Compound  Space group  Case  Functional  Surface energy per unit area [J m⁻²]
FeSbO₃  Pnma  (001) facet  r²SCAN+U  0.20